First-principles data

Within harmonic transition-state theory on RPBE//rev-vdW-DF2, the dissociation of adsorbed CH3C(CH2)C(CH2)(CH3)O into adsorbed CH3C(CH)C(CH2)(CH3)O and H on Ru(0001) is found to have a log10 k_fwd (s⁻¹) at 200 °C of 9.6, a log10 k_fwd (s⁻¹) at 300 °C of 10.2, a log10 k_fwd (s⁻¹) at 400 °C of 10.7 and a log10 of the reverse rate constant in s⁻¹ at 300 °C, per site at unit coverages of 7.8.